* β-B<sub>3</sub>Si, point defect H<sub>i</sub>: r2SCAN, against HSE06's band edges donor CTL below the CB minimum 0.51 eV, deepest defect energy level (above the VBM or below the CBM, whichever is closer) 0.51 eV, acceptor ionisation energy (E<sub>A</sub> − E<sub>V</sub>) 1.67 eV, defect formation energy of interstitial hydrogen in the +1 charge state for E<sub>F</sub> at the top of the valence band 0.32 eV
* Bi24V2O41 in P222, Ru on Bi's site: r2SCAN, against HSE06's band edges donor CTL below the CB minimum 0.78 eV, acceptor ionisation energy (E<sub>A</sub> − E<sub>V</sub>) 2.31 eV, deepest defect energy level (above the VBM or below the CBM, whichever is closer) 1.07 eV
* YSc2N3 in P-3m1, interstitial S: r2SCAN, against HSE06's band edges donor CTL below the CB minimum 0.51 eV, deepest defect energy level (above the VBM or below the CBM, whichever is closer) 0.40 eV
* brookite (O<sub>2</sub>Ti), point defect P<sub>i</sub>: a hydrogen-like model (on r2SCAN's band mass) (remark: a hydrogen-like estimate) donor CTL below the CB minimum 0.01 eV
* ordered ZnTe<sub>0.75</sub>Se<sub>0.25</sub> in #215, point defect Cu<sub>i</sub>: a hydrogen-like model (on r2SCAN+rVV10's band mass) (remark: a hydrogen-like estimate) donor CTL below the CB minimum 0.02 eV, deepest defect energy level (above the VBM or below the CBM, whichever is closer) 0.02 eV
* O<sub>5</sub>V<sub>2</sub> in #12, point defect Sn<sub>V</sub>: r2SCAN+rVV10, against HSE06's band edges donor CTL below the CB minimum 1.31 eV, acceptor ionisation energy (E<sub>A</sub> − E<sub>V</sub>) 1.82 eV, deepest defect energy level (above the VBM or below the CBM, whichever is closer) 1.56 eV
* Pb3O4 in P42/mbc, interstitial Ga: a hydrogen-like model (on r2SCAN's band mass) (remark: a hydrogen-like estimate) donor CTL below the CB minimum 0.02 eV
* M-O<sub>4</sub>TaY, point defect Ru<sub>i</sub>: r2SCAN, against HSE06's band edges donor CTL below the CB minimum 1.95 eV, deepest defect energy level (above the VBM or below the CBM, whichever is closer) 2.06 eV, acceptor ionisation energy (E<sub>A</sub> − E<sub>V</sub>) 5.09 eV
* ordered In<sub>0.25</sub>Al<sub>0.75</sub>N in #8, point defect Cu<sub>In</sub>: r2SCAN, against HSE06's band edges donor CTL below the CB minimum 2.91 eV, acceptor ionisation energy (E<sub>A</sub> − E<sub>V</sub>) 1.70 eV, deepest defect energy level (above the VBM or below the CBM, whichever is closer) 1.70 eV
* ordered Sn<sub>0.5</sub>Ge<sub>0.25</sub>Si<sub>0.25</sub> in #122, point defect P<sub>i</sub>: r2SCAN, against HSE06's band edges donor CTL below the CB minimum 0.17 eV, acceptor ionisation energy (E<sub>A</sub> − E<sub>V</sub>) 0.43 eV, deepest defect energy level (above the VBM or below the CBM, whichever is closer) 0.17 eV
* wurtzite InAs in P63mc, interstitial Ca: a hydrogen-like model (on r2SCAN+rVV10's band mass) (remark: a hydrogen-like estimate) donor CTL below the CB minimum 0.00 eV, deepest defect energy level (above the VBM or below the CBM, whichever is closer) 0.01 eV
* Nb9VO25 in I-4, Zr on Nb's site: r2SCAN, against HSE06's band edges donor CTL below the CB minimum 2.27 eV, deepest defect energy level (above the VBM or below the CBM, whichever is closer) 1.24 eV, dopant acceptor ionization energy E<sub>A</sub> − E<sub>V</sub> 1.24 eV